Calculated properties

r2SCAN gives Ga(Sn) in tetragonal SnSiO4 (No. 113) (1 out of 4) a cell parameter a of 4.433 Å, a lattice parameter c of 5.875 Å, a ⟨d⟩ from the doped site to its 6 NNs of 1.982 Å and a relative change in volume per atom of -2.275 %.
PBEsol predicts that monoclinic Pt2GeSi (No. 6) has a cell parameter a of 5.684 Å, a cell length b of 3.635 Å, a lattice parameter c of 12.04 Å, a crystal density of 13.11 g/cm3, a nearest-neighbor distance averaged over all atoms of 2.449 Å and a lattice angle β of the conventional cell of 90.19 deg.
PBEsol predicts that N(C) (site 2 of 3) in rhombohedral TaTi4C5 (No. 166) (6.67% N doping) has a cell parameter a of 3.063 Å, a lattice parameter c of 37.32 Å, a ⟨d⟩ from the doped site to its 6 NNs of 2.189 Å and a relative change in volume per atom of -0.314 %.
PBEsol predicts that monoclinic Co3NiSi8 (No. 12) has a cell parameter a of 6.514 Å, a cell length b of 3.761 Å and a lattice parameter c of 12.50 Å.
r2SCAN gives TaNb2Co3 (P4/mmm) a cell parameter a of 3.075 Å and a lattice parameter c of 9.252 Å.
PBE gives C(N) (site 2 of 4) in monoclinic Mg2GeSiN4 (No. 7) (1 out of 16) a cell parameter a of 5.125 Å, a cell length b of 6.615 Å, a lattice parameter c of 5.468 Å, a ⟨d⟩ from the doped site to its 4 NNs of 2.061 Å and a relative change in volume per atom of 1.082 %.
PBE predicts that cubic NdO (No. 225) has a cell parameter a of 5.035 Å, a crystal density of 8.340 g/cm3, a nearest-neighbor distance averaged over all atoms of 2.517 Å and a shortest interatomic distance d_min of 2.517 Å. Experiment gives it a = 4.994 Å (rock salt, phase prepared at high pressure).
LDA gives tetragonal In2AsSb (No. 115) a cell parameter a of 4.428 Å and a lattice parameter c of 12.45 Å.